Calculations on a (101̄0)-oriented surface of hexagonal MgLaCu₂ (P6₃/mmc, No. 194) (4.0 Å film) with TASK (remark: doubtful) yield a density of states within about 0.2 eV of the Fermi energy of 0.789 states/eV per atom.
With r²SCAN, we obtain for silicon incorporated on the aluminum sublattice in tetragonal HfNb₂Al₂ (P4/mbm, No. 127) (1 in 12) a unit cell dimension a of 7.169 angstrom, a c-axis length of 3.444 angstrom, a mean dopant–neighbour distance over the 9 closest atoms of 2.680 angstrom and a relative change in mean atomic volume of -0.779 %.
Calculations on a (101̄1)-oriented surface of rhombohedral W₇Ni₆ (R3̄m, No. 166) (12.2 Å film) with r²SCAN yield a specific surface energy of 3.20 J m⁻².
Calculations on neutral interstitial indium in cubic Sc₆In₂N (Fm3̄m, No. 225) (36-atom cell) with r²SCAN yield a maximum host-atom displacement Δr_max of 1.262 angstrom.